DFT results

Crystal; Case; Theory; Remark; Shortest N–Al bond length between adsorbate and surface [Å]; Shortest N–Co bond length between adsorbate and surface [Å]; N–H bond length in the adsorbate [Å]
adsorbed NH2 on CoAl(110) (mixed Al/Co termination, Al(CH3) precoverage 6.6 nm⁻²); periodic surface cell of 0.91 square nanometres; rev-vdW-DF2; the layer rearranges into a higher form than its reference, and a lower one may exist; 1.96; 2.03; 1.02